{"formula": "orthorhombic CBr2Se4", "sg": "#33", "case": "at 1 GPa", "xc": "rVV10", "calculated smallest direct gap [eV]": 1.036}
{"formula": "C10H8Br2Cl2N2Pt", "sg": "P-1", "xc": "N12-SX", "calculated smallest direct gap [eV]": 3.089}
{"formula": "LT-TiPtGe", "case": "(110) plane strained biaxially by +2.4%", "xc": "GGA-PBEsol", "calculated smallest direct gap [eV]": 1.462}
{"formula": "trigonal Hg2MgSeTe2", "sg": "#156", "xc": "TM", "remark": "doubtful: the gap is so narrow that the bands may be crossed or inverted", "calculated smallest direct gap [eV]": 0.135}
{"formula": "rhombohedral SrAsH", "sg": "#160", "case": "biaxially strained by +1.5% in the (0001) plane, cell otherwise fixed", "xc": "HSE", "calculated smallest direct gap [eV]": 2.352, "hole mass (harmonic mean over directions) [m_e]": 0.276, "median energy of the optical transitions [eV]": 5.274, "energy relative to the unstrained cell [meV/atom]": 2.567, "mean in-plane stress, positive in tension [GPa]": 1.271}
{"formula": "cubic Ag4HF3", "sg": "#221", "xc": "MN12-L", "calculated smallest direct gap [eV]": 0.890}
{"formula": "AsOF", "sg": "P41212", "xc": "OFR2", "calculated smallest direct gap [eV]": 2.429}
{"formula": "tetragonal BiSF", "sg": "#129", "case": "lattice fixed to that of YSF", "xc": "MS2", "calculated smallest direct gap [eV]": 1.696}
{"formula": "monoclinic Ca2GeTe4", "sg": "#11", "xc": "HSE", "calculated smallest direct gap [eV]": 0.643}
{"formula": "monoclinic TlNbO4", "sg": "#13", "case": "lattice fixed to that of InNbO4", "xc": "vdW-DF2", "calculated smallest direct gap [eV]": 2.596}
{"formula": "monoclinic ordered PbS0.25Se0.5Te0.25", "sg": "#10", "xc": "DFT-LDA", "remark": "doubtful: the gap is so narrow that the bands may be crossed or inverted", "calculated smallest direct gap [eV]": 0.094}
{"formula": "tetragonal Al2GeS", "sg": "#122", "case": "at 4 GPa", "xc": "r²SCAN", "calculated smallest direct gap [eV]": 1.786}
{"formula": "monoclinic Bi3SbTe3", "sg": "#11", "case": "lattice fixed to that of Bi3SbSe3", "xc": "HSE", "calculated smallest direct gap [eV]": 0.554}
{"formula": "double perovskite MgLa2GeO6", "xc": "DFT-LDA", "calculated smallest direct gap [eV]": 4.532}
{"formula": "Zn2SnGeN4", "sg": "Pmn21", "case": "+2.25% biaxial strain in the (010) plane", "xc": "DFT-LDA", "calculated smallest direct gap [eV]": 0.582}
{"formula": "orthorhombic ordered Ba0.5Sr0.5Al2Se2Te2", "sg": "#21", "xc": "HSE12", "calculated smallest direct gap [eV]": 3.649, "median energy of the optical transitions [eV]": 6.410}
{"formula": "cubic PbSe", "sg": "#217", "xc": "evGW0@r2SCAN", "calculated smallest direct gap [eV]": 3.349, "median energy of the optical transitions [eV]": 5.897, "experimental value": "PbSe (rocksalt, Fm-3m): smallest direct gap 0.29 eV (300 K)"}
{"formula": "rhombohedral SnSi5C6", "sg": "#146", "case": "-3% uniaxial deformation along [0001]", "xc": "GGA-PBEsol", "calculated smallest direct gap [eV]": 2.778}
{"formula": "Rb2TeO2F4", "sg": "I4/m", "case": "-0.75% uniaxial strain along [100]", "xc": "evGW@r2SCAN", "calculated smallest direct gap [eV]": 8.528, "median energy of the optical transitions [eV]": 18.82}
{"formula": "orthorhombic Cs4Au2PBi", "sg": "#38", "xc": "GGA-PBEsol", "calculated smallest direct gap [eV]": 1.049}
{"formula": "MoW2Se4Te2", "sg": "P3m1", "xc": "HSE", "calculated smallest direct gap [eV]": 1.251}
{"formula": "monoclinic CuBSSe", "sg": "#9", "xc": "HSE", "calculated smallest direct gap [eV]": 2.393, "hole mass (harmonic mean over directions) [m_e]": 0.385}
{"formula": "orthorhombic KAlSTe", "sg": "#24", "xc": "HSE", "calculated smallest direct gap [eV]": 3.857}
{"formula": "cubic Ag2HfSeO6", "sg": "#225", "case": "lattice fixed to that of Ag2HfTeO6", "xc": "HSE", "calculated smallest direct gap [eV]": 2.497, "hole mass (harmonic mean over directions) [m_e]": 1.926}